## Pca2_1 Hf<sub>0.5</sub>Zr<sub>0.5</sub>O<sub>2</sub> (111) slab in vacuum (5 cation layers), spontaneous polarization along c, Hf/Zr/Hf/Zr plane sequence, 2 OH⁻/45 Å² added to the + face, 2 H⁺/45 Å² to the − face
r2SCAN+rVV10 results
remark: not checked against measurements; sensitive to the arrangement of H
ΔE<sub>vac</sub> (P+ surface minus P− surface): 0.05 eV

## a free-standing (001) film of 8 cation layers cut from polar orthorhombic (Pca21) HfO2, polar axis c, 1×2 cell, with 1 × (O²⁻ added on the positive face and O²⁻ taken off on the negative face) per 52 Å² cell
PBEsol on r2SCAN+rVV10 geometries results
remark: not checked against measurements
ΔE<sub>vac</sub> (P+ surface minus P− surface): -0.34 eV

## Pca2_1 ZrO<sub>2</sub> (101) slab in vacuum (8 cation layers), polar axis along c, 4 H<sub>2</sub>O adsorbed on each surface and 1 H⁺ transferred from the positive to the negative surface per 37 Å² cell
r2SCAN on r2SCAN+rVV10 geometries results
remark: not checked against measurements; some molecules are loosely bound and turn easily; sensitive to the arrangement of H
ΔE<sub>vac</sub> (P+ surface minus P− surface): 1.16 eV